At the HSE level, Co replacing Pt in Pt2B (P63/mmc) (1 out of 16) shows a density of states within about 0.4 eV of the Fermi energy of 0.329 states/eV per atom, a degree of spin polarisation around EF of -0.72 % and a max. atomic spin moment ms of 2.599 μB.